Computed values

Compound; Space group; Method; Remark; Energy of mixing from Ba4Bi2O and Sr4Bi2O in the I4/mmm structure [meV/atom]
BaSr3Bi2O; Immm; r2SCAN+rVV10; doubtful: the cell and its end members may not have kept one structure; 57.28